a Ba3Hf2S9Ti(10-12) slab [P63/mmc, no. 194] was studied in r2SCAN meta-GGA (remark: perhaps lowered by a distortion), where its surface energy equals 0.61 J/m². CdO2Zn [I-42d, no. 122] was studied in r²SCAN+rVV10, where its calculated least direct gap equals 0.29 eV.